Computed values

Within DFT-PBEsol, delafossite PdCoO2 in R-3m (-1% [11-20] uniaxial strain) (remark: doubtful) is found to have a density of electronic states g(E) within roughly 0.2 eV on either side of the Fermi level of 0.176 states/eV per atom.
AlTaO4 in I-4m2 was studied in DFT-PBE, where its formation energy equals -2.8 eV per atom.